DFT results

OH-terminated α-quartz SiO2(0001) (geminal silanols, 9.7 OH/nm²), etch step (*O)2SiF(OH) + HF(g) + NH3(g) → (*O)2SiF2 + H2O(g) + NH3(g) (HF replacing OH, with NH3 as the proton's relay), supercell cross-section 1.44 nm²
functional: rev-vdW-DF2//r2SCAN+rVV10
remark: r2SCAN+rVV10 missed its lab check on barriers; a higher saddle may lie on the way; a lower adsorbed state, with the proton already passed, may exist; a proton is already shared or passed in the adsorbed state; the saddle covers only a later part of the step; the saddle may be that of another motion
activation barrier (from the adsorbed state): 0.73 eV
overall barrier (largest rise from any state to a later one, desorption included): 1.41 eV

Si(111):F with one F per top Si, etch step ClF3(g) → ClF (near the surface, with no covalent bond to it) + 2 F (together on the site's own Si), with the surface's Si-Si (the named bond) parted (the first reaction of ClF3 near the Si-Si back bond of (*Si)3SiF), 1.15 nm^2 surface supercell
functional: HSE06-D3(BJ)//r2SCAN+rVV10
remark: r2SCAN+rVV10 missed its lab check on barriers; a structure isn't fully relaxed; another bond may react more easily
activation barrier (from the adsorbed state): 0.37 eV
transition-state energy (relative to the separated reactants): 0.22 eV
overall barrier (largest rise from any state to a later one): 0.37 eV

β-Si3N4 (0001) surface with NH2 and NH densities of 6.0 and 6.0 nm⁻², respectively, reaction N-H* + Hf(NEt2)4 → N-Hf(NEt2)3* + HNEt2 (first ligand exchange), periodic surface cell, 1.50 nm²
functional: RPBE//r2SCAN+rVV10
remark: r2SCAN+rVV10 missed its lab check on barriers
activation barrier (from the adsorbed state): 2.22 eV
transition-state energy (relative to the separated reactants): 3.00 eV
reverse barrier (from the adsorbed products): 0.15 eV

otherwise H-passivated Si(110) surface, reaction GeH4(g) → GeH3* + H* (dissociative adsorption; GeH3 goes to the Si atom and H to the Ge atom) at two bonded surface atoms (bare Si and bare Ge), periodic surface cell, 1.25 nm²
functional: r2SCAN+rVV10
remark: this method missed its lab check on barriers; a lower path may exist; one fragment hasn't reached its own site
activation barrier (from the adsorbed state): 0.58 eV
transition-state energy (relative to the separated reactants): 0.20 eV
overall barrier (largest rise from any state to a later one): 0.58 eV